Simulation summary

Q: What does GGA-PBEsol give for Ga11Co8Ca4Ge (space group Imm2)?
A: The electronic DOS in a window of about ±0.4 eV centered on the Fermi energy is 0.656 states/eV per atom.